Simulation summary

compound & case & theory & remark & initial-state contribution to the Ga 1s binding energy shift from the average over Ga atoms in the defect-free film [eV] & defect-induced initial-state shift in the Ga 1s binding energy of the same atom [eV] \\
\hline
amorphous InGaZnO4 of low density (5.53 g/cm³) & Ga atom (bonded to 4 O; 3.49 Å from the defect) at an O vacancy (charge +2; the missing O was bonded to 3 In; nearest metals In at 2.3 Å, In at 2.4 Å, In at 3.0 Å, Ga at 3.5 Å and In at 3.6 Å) & r²SCAN & not checked against measurements; a learned potential made the glass; includes a lasting rearrangement of the glass; without the cell's charged background, about 0.2 eV higher per unit of positive charge; with the core hole its sign may differ & 0.35 & 0.23 \\